Computed values

NiMnP (P-62m, No. 189) | DFT (LDA) | unit-cell edge length a 5.723 Å | c-axis length 3.376 Å | density ρ 7.523 g cm⁻³ | mean NN distance 2.211 Å | minimum first-shell distance around Mn 2.288 Å | maximum first-shell bond length around manganese 2.624 Å
Al10CuMo (R-3, No. 148) | DFT (r2SCAN) | unit-cell edge length a 4.887 Å | c-axis length 26.48 Å | density ρ 3.906 g cm⁻³ | mean NN distance 2.721 Å